When the recoil ejection of Mo from the surface of clean Mo(110) surface after addition of 3.6 N/nm² (Mo pushed directly away from the surface along its normal, 10 Mo-Mo and 1 Mo-N bonds holding it, 1.08 Å beneath the uppermost atom, 0.84 nm² cell at 0 K) is calculated with PBEsol on r2SCAN geometries (remark: the same calculation in r2SCAN missed its lab check on differences between elements' cohesive energies), the single-point removal energy of neutral Mo with no geometry optimization is 10.38 eV. We ran RPBE on r2SCAN geometries on the recoil ejection of F from the surface of rearranged form of amorphous SiO2 with free OH, then modified (added HF: 0.7 per nm²) (kick along the outward normal to the F atom, which has 1 F-Si bond to the surface and is outermost, 1.45 nm² cell at 0 K) (remark: not checked against measurements; a learned potential made the glass) and found that its single-point removal energy of neutral F with no geometry optimization is 6.75 eV. When the recoil ejection of H from the surface of H/Si(110) (initially one H atop each surface Si) with 0.8 × 10¹⁴ cm⁻² of added HCl (T = 0 K, cell area A = 1.25 nm², outward recoil ⊥ surface, outermost H bound to 1 surface Si) is calculated with HSE06 on r2SCAN geometries (remark: the same calculation in r2SCAN missed its lab check on differences between elements' cohesive energies), the single-point removal energy of neutral H with no geometry optimization is 3.63 eV. When the recoil ejection of Si from the surface of bare NiSi(010), in the setting Pnma, whose b is the shortest axis (kick along the outward normal to the Si atom, which has 4 Si-Ni and 1 Si-Si bonds to the surface and lies 0.01 Å below the highest atom, 1.13 nm² cell at 0 K) is calculated with PBEsol on r2SCAN geometries (remark: not checked against measurements), the single-point removal energy of neutral Si with no geometry optimization is 6.63 eV.